First-principles data

1. MnP-type platinum silicide: DFT (PBEsol) average DOS within approximately ±0.4 eV of the Fermi level 0.248 states/eV per atom
2. CsPbInCl6 (P312, No. 149): r2SCAN+rVV10 formation energy -1.65 eV per atom
3. cupric oxide (I4/m, No. 87), neutral interstitial hydrogen (H_i), O-rich limit, 32-atom supercell: r2SCAN+D3(BJ) E_f -0.09 eV
4. BaMgAu2Zn (I-4m2, No. 119): DFT (PBEsol) mean atomic volume 23.1 Å3/atom
5. RhTeS2 (R-3m, No. 166), (11-20)-oriented surface, thickness t = 5.3 Å: hybrid DFT (HSE06) average DOS within approximately ±0.2 eV of the Fermi level 0.308 states/eV per atom
6. zinc-blende AlAs (F-43m), Cu substituting for Al, 1 in 16: r2SCANh calculated gap between the highest occupied and lowest unoccupied levels 0.000 eV
7. Ca2LaTaO6 (C2/m, No. 12), (010)-oriented surface, thickness t = 8.8 Å: HISS (remark: doubtful: the cells may differ in a second way, such as a distortion that only some of them made, so their differences needn't come from the stated change) ionization potential 7.54 eV
8. Ta3Nb3W2C4 (P3m1, No. 156), neutral tantalum vacancy (V_Ta) (site 2 of 3), 48-atom supercell: rev-vdW-DF2 average DOS within approximately ±0.4 eV of the Fermi level 0.442 states/eV per atom
9. TaNi4Al5 (P4/mmm, No. 123), (110)-oriented surface, thickness t = 6.0 Å: DFT (r2SCAN) calculated band gap 0.00 eV
10. MgRh2Ni (I-4m2, No. 119), (100)-oriented surface, thickness t = 3.7 Å: DFT (r2SCAN) calculated band gap 0.00 eV
11. WPd8 (I4/mmm, No. 139), (110)-oriented surface, thickness t = 17.4 Å: EAM (force field) surface formation energy 1.36 J/m^2
12. Hf9Se2S16 (C2/m), close pair: DD-r2SCANH calculated width of the largest electronic gap close to E_F 2.095 eV, calculated gap between the highest occupied and lowest unoccupied levels 2.095 eV